{"formula": "Pt3CuAl4", "sg": "No. 146", "case": "neutral Al monovacancy (next to 2 Cu and 5 Pt), 32 atoms per supercell, pure elements as reference", "xc": "r2SCAN+SOC", "remark": "doubtful: it includes the strain energy of another functional's geometry", "energy of formation [eV]": 1.57}
{"formula": "ordered Sn0.6Si0.4", "sg": "No. 8", "case": "neutral Sn monovacancy (site 3 of 6), 30-atom supercell, Si-rich conditions", "xc": "r2SCAN", "energy of formation [eV]": 2.24}
{"formula": "ordered MoSe0.25Te1.75", "sg": "No. 6", "case": "neutral Mo monovacancy (site 1 of 4), 24 atoms per supercell, pure elements as reference", "xc": "r2SCAN", "remark": "doubtful: it includes the strain energy of another functional's geometry", "energy of formation [eV]": 3.17}
{"formula": "zinc telluride", "sg": "No. 186", "case": "neutral Zn monovacancy (site 1 of 3), 36-atom supercell, Te-rich conditions", "xc": "vdW-DF-C09", "remark": "doubtful: it includes the strain energy of another functional's geometry", "energy of formation [eV]": 1.16}
{"formula": "ordered In0.6Al0.4As0.8Sb0.2", "sg": "No. 8", "case": "neutral In monovacancy (site 2 of 3), 30 atoms per supercell, pure elements as reference", "xc": "r2SCAN", "remark": "doubtful: it includes the strain energy of another functional's geometry", "energy of formation [eV]": 3.15}
{"formula": "A15 Mo3Ga", "case": "neutral Mo monovacancy, 32-atom supercell, Ga-rich conditions", "xc": "PET-OMat-S (machine-learned potential)", "energy of formation [eV]": 2.42}
{"formula": "NbW2", "sg": "No. 139", "case": "neutral Nb monovacancy, 27-atom supercell, W-rich conditions", "xc": "vdW-DF2", "remark": "doubtful: it includes the strain energy of another functional's geometry", "energy of formation [eV]": 3.64}
{"formula": "WTiSe2Te2", "sg": "No. 187", "case": "neutral Se-on-Te antisite, 24 atoms per supercell, pure elements as reference", "xc": "rev-vdW-DF2", "energy of formation [eV]": -0.93}
{"formula": "AuCrS2", "sg": "No. 166", "case": "neutral O interstitial, 28 atoms per supercell, pure elements as reference", "xc": "PBE", "energy of formation [eV]": 0.99}
{"formula": "ScInSiGeO7", "sg": "No. 1", "case": "neutral O monovacancy (site 6 of 7), 33 atoms per supercell, pure elements as reference", "xc": "SevenNet-0 (machine-learned potential)", "energy of formation [eV]": 5.66}
{"formula": "ordered Mg0.25Cd0.25Zn0.5O", "sg": "No. 156", "case": "neutral Mg-on-Zn antisite (site 2 of 2), 32 atoms per supercell, pure elements as reference", "xc": "LDA", "remark": "doubtful: it includes the strain energy of another functional's geometry", "energy of formation [eV]": -2.47}
{"formula": "HfSeTe", "sg": "No. 156", "case": "neutral O interstitial, 27 atoms per supercell, pure elements as reference", "xc": "PBE", "remark": "doubtful: it includes the strain energy of another functional's geometry", "energy of formation [eV]": -1.53}
{"formula": "CoAgAl2", "sg": "P4/mmm", "case": "neutral Co-on-Ag antisite, under -2.4% of biaxial strain in the (001) plane (on the ordered crystal's own axes), 32-atom cell, from the pure elements", "xc": "MACE-MPA-0 (machine-learned potential)", "energy of formation [eV]": -0.13}
{"formula": "MgZn5O6", "sg": "P3m1", "case": "neutral Zn vacancy (site 5 of 5), 36-atom cell, from the pure elements", "xc": "r2SCAN", "energy of formation [eV]": 6.14}
{"formula": "Ga2AlN3", "sg": "No. 8", "case": "neutral Al-on-Ga antisite (site 3 of 4), 24 atoms per supercell, pure elements as reference", "xc": "PBE", "remark": "doubtful: it includes the strain energy of another functional's geometry", "energy of formation [eV]": -2.10}
{"formula": "Sb4S3Te3", "sg": "P-1", "case": "neutral S interstitial, 30-atom cell, from the pure elements", "xc": "r2SCAN+rVV10", "remark": "doubtful: it includes the strain energy of another functional's geometry", "energy of formation [eV]": 2.24}
{"formula": "PbGe3Te4", "sg": "No. 8", "case": "neutral Ge-on-Te antisite (site 3 of 3), 24 atoms per supercell, pure elements as reference", "xc": "MACE-MPA-0 (machine-learned potential)", "energy of formation [eV]": 1.32}
{"formula": "ordered In0.5Al1.5O3", "sg": "No. 148", "case": "neutral In-on-Al antisite (site 2 of 2), 30 atoms per supercell, pure elements as reference", "xc": "PBEsol", "remark": "doubtful", "energy of formation [eV]": 4.94}
{"formula": "stannic oxide", "sg": "No. 61", "case": "neutral O monovacancy (site 2 of 2), 48-atom supercell, Sn-rich conditions", "xc": "PBE+D3", "remark": "doubtful: it includes the strain energy of another functional's geometry", "energy of formation [eV]": 1.17}
{"formula": "TaWS2Se2", "sg": "P-6m2", "case": "neutral Ta vacancy, 24-atom cell, from the pure elements", "xc": "PBEsol", "remark": "doubtful: it includes the strain energy of another functional's geometry", "energy of formation [eV]": 3.43}
{"formula": "CuRh2Se4", "sg": "No. 141", "case": "neutral Rh-on-Cu antisite, 28 atoms per supercell, pure elements as reference", "xc": "SevenNet-0 (machine-learned potential)", "energy of formation [eV]": 0.19}
{"formula": "Ge5Si7", "sg": "Cm", "case": "neutral Ge vacancy (site 2 of 5), 36-atom cell, Ge-rich", "xc": "TPSS", "remark": "doubtful: it includes the strain energy of another functional's geometry", "energy of formation [eV]": 3.33}
{"formula": "InGa2SbAs2", "sg": "No. 156", "case": "neutral Ga self-interstitial, 24 atoms per supercell, pure elements as reference", "xc": "MACE-MPA-0 (machine-learned potential)", "energy of formation [eV]": 1.47}
{"formula": "ordered Zr0.5Ti0.5N", "sg": "No. 123", "case": "neutral Zr monovacancy, (001) biaxial strain ε = +1.5%, 32-atom cell, relative to the pure elements", "xc": "SevenNet-0 (machine-learned potential)", "energy of formation [eV]": 3.51}
{"formula": "LiPd7", "sg": "No. 225", "case": "neutral Li monovacancy, 32-atom supercell, Pd-rich conditions", "xc": "r2SCAN", "energy of formation [eV]": 0.93}
{"formula": "YNbSi4", "sg": "No. 38", "case": "neutral Y monovacancy, 30 atoms per supercell, pure elements as reference", "xc": "PET-MAD-S 1.6 (machine-learned potential)", "energy of formation [eV]": 3.81}
{"formula": "potassium tetrachloropalladate", "sg": "No. 123", "case": "neutral Cl monovacancy, 28 atoms per supercell, pure elements as reference", "xc": "MACE-MPA-0 (machine-learned potential)", "energy of formation [eV]": 2.24}
{"formula": "WAl4", "sg": "P1", "case": "neutral Al vacancy (site 1 of 7), 30-atom cell, W-rich", "xc": "LDA", "remark": "doubtful: it includes the strain energy of another functional's geometry", "energy of formation [eV]": 3.01}
{"formula": "hafnium germanate", "sg": "No. 65", "case": "neutral H interstitial, 24 atoms per supercell, pure elements as reference", "xc": "PBEsol", "energy of formation [eV]": 0.46}
{"formula": "ZrSSe", "sg": "No. 156", "case": "neutral F interstitial, 27 atoms per supercell, pure elements as reference", "xc": "PBE+D3(BJ)", "energy of formation [eV]": -1.74}
{"formula": "Au3AgIn", "sg": "No. 156", "case": "neutral In-on-Au antisite (next to 3 Ag, 6 Au and 2 In), 30 atoms per supercell, pure elements as reference", "xc": "PET-OMAD-S (machine-learned potential)", "energy of formation [eV]": -0.07}
{"formula": "ordered MoS1.5Se0.5", "sg": "No. 156", "case": "neutral S-on-Mo antisite (next to 6 S), 24 atoms per supercell, pure elements as reference", "xc": "PBEsol", "remark": "doubtful: it includes the strain energy of another functional's geometry", "energy of formation [eV]": 6.29}